First-principles data

amorphous InGaZnO4 (cooled at 270 K/ps), O atom (neighbours Ga at 1.84 Å (which has 4 O), Zn at 2.00 Å (4 O), In at 2.11 Å (5 O)), defect-free, quenched sample 1, 1 eV broadening, energy scale calibrated to ZnO's measured peak / r2SCAN with a full core hole (remark: such values missed their lab check; a learned potential made the glass) / O K-edge XANES onset energy at σ = 0.25 Mb 531.75 eV / E<sub>centroid</sub> (O K-edge XAS, 528–548 eV) 538.60 eV / location of the 1st of 3 maxima in the O K-edge absorption cross-section 535.0 eV / photon energy of O K-edge absorption peak 2 of 3 537.4 eV / E<sub>peak</sub> (O K-edge absorption, peak 3 of 3) 545.1 eV
glassy In<sub>2</sub>O<sub>3</sub>, O atom (neighbours In at 2.10 Å (which has 5 O), In at 2.10 Å (5 O), In at 2.10 Å (5 O); 3.16 Å from the defect) at an O vacancy (charge +2; the missing O was bonded to 3 In; nearest metals In at 2.1 Å, In at 2.1 Å, In at 2.3 Å, In at 3.5 Å and In at 3.6 Å), broadened by 1 eV, energy scale aligned to the experimental peak of ZnO / r2SCAN with half a core hole (remark: such values missed their lab check; a learned potential made the glass; includes a lasting rearrangement of the glass) / O K-edge XANES onset energy at σ = 0.25 Mb 531.20 eV / E<sub>centroid</sub> (O K-edge XAS, 528–548 eV) 538.11 eV / location of the 1st of 2 maxima in the O K-edge absorption cross-section 533.1 eV / photon energy of O K-edge absorption peak 2 of 2 538.1 eV
amorphous oxide with a metal composition of In:Ga:Zn = 3:1:2, O atom (neighbours Ga at 1.86 Å (which has 4 O), Ga at 1.96 Å (4 O), In at 2.27 Å (5 O), In at 2.57 Å (6 O); 2.08 Å from the defect) at an O vacancy (charge 0; the missing O was bonded to 1 In, 2 Ga and 1 Zn; nearest metals In at 1.7 Å, Ga at 2.0 Å, Zn at 2.1 Å, Ga at 2.2 Å and In at 3.7 Å), broadened by 1 eV, energy scale aligned to the experimental peak of ZnO / LAK with a full core hole on r2SCAN geometries (remark: such values missed their lab check; a learned potential made the glass; it may ionize in a larger cell) / O K-edge XANES onset energy at σ = 0.25 Mb 532.02 eV / E<sub>centroid</sub> (O K-edge XAS, 528–548 eV) 538.58 eV / location of the 1st of 3 maxima in the O K-edge absorption cross-section 533.6 eV / photon energy of O K-edge absorption peak 2 of 3 537.2 eV / E<sub>peak</sub> (O K-edge absorption, peak 3 of 3) 541.1 eV
amorphous In-Ga oxide (In:Ga = 3:1), O atom (neighbours Ga at 1.82 Å (which has 4 O), In at 2.08 Å (5 O), In at 2.13 Å (5 O); 2.39 Å from the defect) at an O vacancy (charge +2; the missing O was bonded to 4 In; nearest metals In at 2.4 Å, In at 2.5 Å, In at 2.6 Å, In at 3.1 Å and In at 3.2 Å), 1 eV broadening, energy scale calibrated to ZnO's measured peak / LAK with a full core hole on r2SCAN geometries (remark: such values missed their lab check; a learned potential made the glass; includes a lasting rearrangement of the glass) / O K-edge XANES onset energy at σ = 0.25 Mb 531.85 eV / E<sub>centroid</sub> (O K-edge XAS, 528–548 eV) 538.48 eV / location of the 1st of 3 maxima in the O K-edge absorption cross-section 534.4 eV / photon energy of O K-edge absorption peak 2 of 3 539.2 eV / E<sub>peak</sub> (O K-edge absorption, peak 3 of 3) 543.4 eV
amorphous oxide with a metal composition of In:Ga:Zn = 3:1:1, O atom (of a hydroxyl; neighbours Zn at 2.11 Å (which has 4 O), In at 2.26 Å (6 O), In at 2.28 Å (5 O); H at 0.977 Å; 0.98 Å from the defect) at interstitial H (charge +1; as a hydroxyl; nearest metals In at 2.6 Å, In at 2.7 Å, Zn at 2.9 Å, In at 2.9 Å and In at 3.1 Å), broadened by 1 eV, energy scale aligned to the experimental peak of ZnO / LAK with a full core hole on r2SCAN geometries (remark: such values missed their lab check; a learned potential made the glass) / O K-edge XANES onset energy at σ = 0.25 Mb 533.26 eV / E<sub>centroid</sub> (O K-edge XAS, 528–548 eV) 539.24 eV / location of the 1st of 4 maxima in the O K-edge absorption cross-section 535.1 eV / photon energy of O K-edge absorption peak 2 of 4 538.2 eV / E<sub>peak</sub> (O K-edge absorption, peak 3 of 4) 542.3 eV / O K-edge XANES peak energy (peak 4 of 4) 546.8 eV
non-crystalline In-Zn oxide of metal composition In:Zn = 1:1, O atom (of a hydroxyl; neighbours In at 2.09 Å (which has 5 O), Zn at 2.21 Å (5 O), In at 2.24 Å (6 O); H at 1.005 Å; 1.0 Å from the defect) at interstitial H (charge +1; as a hydroxyl; nearest metals In at 2.5 Å, In at 2.7 Å, In at 2.7 Å, Zn at 2.8 Å and Zn at 2.9 Å), broadened by 1 eV, energy scale aligned to the experimental peak of ZnO / r2SCAN with half a core hole (remark: such values missed their lab check; a learned potential made the glass; includes a lasting rearrangement of the glass) / O K-edge XANES onset energy at σ = 0.25 Mb 533.06 eV / E<sub>centroid</sub> (O K-edge XAS, 528–548 eV) 539.92 eV / location of the 1st of 2 maxima in the O K-edge absorption cross-section 536.6 eV / photon energy of O K-edge absorption peak 2 of 2 541.1 eV
amorphous In-Ga-Zn oxide (In:Ga:Zn = 4:1:1), O atom (of a hydroxyl; neighbours In at 2.19 Å (which has 6 O), In at 2.20 Å (6 O); H at 0.983 Å; 0.98 Å from the defect) at interstitial H (charge +1; as a hydroxyl; nearest metals In at 2.4 Å, In at 2.8 Å, In at 2.8 Å, In at 2.9 Å and Ga at 3.0 Å), 1 eV broadening, energy scale calibrated to ZnO's measured peak / r2SCAN with half a core hole (remark: such values missed their lab check; a learned potential made the glass) / O K-edge XANES onset energy at σ = 0.25 Mb 532.85 eV / E<sub>centroid</sub> (O K-edge XAS, 528–548 eV) 539.69 eV / location of the 1st of 2 maxima in the O K-edge absorption cross-section 534.4 eV / photon energy of O K-edge absorption peak 2 of 2 539.6 eV
amorphous In-Zn oxide (In:Zn = 1:3), O atom (neighbours Zn at 1.90 Å (which has 4 O), Zn at 1.98 Å (4 O), In at 2.13 Å (5 O), In at 2.57 Å (6 O)), defect-free, quenched sample 3, 1 eV broadening, energy scale calibrated to ZnO's measured peak / LAK with a full core hole on r2SCAN geometries (remark: such values missed their lab check; a learned potential made the glass) / O K-edge XANES onset energy at σ = 0.25 Mb 531.71 eV / E<sub>centroid</sub> (O K-edge XAS, 528–548 eV) 538.20 eV / location of the 1st of 2 maxima in the O K-edge absorption cross-section 534.0 eV / photon energy of O K-edge absorption peak 2 of 2 543.3 eV
glassy Ga<sub>2</sub>O<sub>3</sub>, O atom (neighbours Ga at 1.83 Å (which has 4 O), Ga at 1.88 Å (4 O), Ga at 2.01 Å (5 O)), sample 4, generated by quenching, no defect introduced, smeared by 1 eV, energy axis anchored to the peak position measured for ZnO / LAK with a full core hole on r2SCAN geometries (remark: such values missed their lab check; a learned potential made the glass) / O K-edge XANES onset energy at σ = 0.25 Mb 532.77 eV / E<sub>centroid</sub> (O K-edge XAS, 528–548 eV) 538.59 eV / location of the 1st of 3 maxima in the O K-edge absorption cross-section 534.4 eV / photon energy of O K-edge absorption peak 2 of 3 538.6 eV / E<sub>peak</sub> (O K-edge absorption, peak 3 of 3) 541.5 eV
amorphous oxide with a metal composition of In:Ga:Zn = 1:3:2, O atom (neighbours Ga at 1.84 Å (which has 4 O), Ga at 1.86 Å (4 O), In at 2.16 Å (6 O)), sample 4, generated by quenching, no defect introduced, smeared by 1 eV, energy axis anchored to the peak position measured for ZnO / r2SCAN with half a core hole (remark: such values missed their lab check; a learned potential made the glass) / O K-edge XANES onset energy at σ = 0.25 Mb 532.42 eV / E<sub>centroid</sub> (O K-edge XAS, 528–548 eV) 539.43 eV / location of the 1st of 3 maxima in the O K-edge absorption cross-section 534.2 eV / photon energy of O K-edge absorption peak 2 of 3 539.0 eV / E<sub>peak</sub> (O K-edge absorption, peak 3 of 3) 546.8 eV